Calculated properties

| Crystal | Space group | System | Theory | Remark | Result |
|---|---|---|---|---|---|
| TiTeSe₄ | C2/m, no. 12 | - | optB88-vdW | doubtful: the gap is so narrow that the bands may be crossed or inverted | calculated E_gap 0.1 eV |
| La₂SeSHF | P6̄m2, no. 187 | 2 + 2 superlattice | SevenNet-l3i5 (machine-learned potential) | - | VRH shear modulus G 37.33 GPa; Hill-averaged Young's modulus 96.14 GPa; elastic stiffness constant C11 149.0 GPa; elastic stiffness constant C12 76.11 GPa; elastic stiffness constant C13 38.10 GPa; elastic stiffness constant C33 102.5 GPa |
| Zr3Ti3MnCo2Pd3 | Cmm2 | - | PBEsol | doubtful: it relaxed to a cell whose proportions differ from the given one's by over 8% | formation energy from the elements -0.5 eV per atom |
| La₄N₂O₃ | C2/m, no. 12 | - | r2SCAN+D3(BJ) | - | calculated E_gap 1.9 eV |
| InGaAlN3 | P3m1 | +1% uniaxial strain along [0001] | r2SCAN | - | strain energy per atom 1.265 meV per atom; uniaxial stress (tension positive) 3.421 GPa |
| ZrTiZnGa | I4̄m2, no. 119 | - | r2SCAN+SOC | - | density of electronic states g(E) within roughly 0.2 eV on either side of the Fermi level 0.754 states/eV per atom; average vF 3.264 10⁵ m/s |
| LaPd₂GeSi | I4mm, no. 107 | - | SevenNet-l3i5 (machine-learned potential) | - | elastic stiffness constant C44 36.91 GPa; Poisson's ratio (Hill) 0.374; polycrystalline P-wave velocity 4.433 km/s; isotropic aggregate VS 1.987 km/s; θD from the mean sound velocity 249.4 K |
| KRbMg₂Sb₂ | P4mm, no. 99 | - | r2SCAN+D3(BJ) | - | calculated E_gap 1.6 eV |